When BaSr2Cu in P4mm is calculated with PET-OMAD-S (machine-learned potential), the heat of formation is 0.07 eV/atom.
We ran PET-OMAD-S (machine-learned potential) on SrZnPd2Ga in I-4m2 and found that its heat of formation is -0.59 eV/atom.
We ran BLYP on RbAuH3 in I4/mmm and found that its heat of formation is -0.23 eV/atom.
We ran GGA-PBEsol on Ga3Al3P4As2 in Pmm2 and found that its heat of formation is -0.45 eV/atom.
We ran MACE-MPA-0 (machine-learned potential) on BaSr2O3 in Immm and found that its heat of formation is -2.62 eV/atom.
When CsC2O2 in C2/m is calculated with OFR2, the heat of formation is -1.05 eV/atom.
When Pb2HgSnSe4 in P2/m is calculated with mBEEF, the heat of formation is -0.32 eV/atom.
We ran PET-OMAD-S (machine-learned potential) on BaPtZnIn in R3m and found that its heat of formation is -0.51 eV/atom.
When LiTiRuP in F-43m is calculated with PET-OMat-S+D3(BJ) (machine-learned potential), the heat of formation is -0.78 eV/atom.
We ran r²SCAN on TaIr2Ni in P4/mmm and found that its heat of formation is -0.57 eV/atom.
When Cs2Ga2As2O in C2/m is calculated with SevenNet-l3i5 (machine-learned potential), the heat of formation is -0.79 eV/atom.
When BaIn4Ge2Si in P4/mmm is calculated with HSE06 (remark: doubtful: it includes the strain energy of another functional's geometry), the heat of formation is -0.07 eV/atom.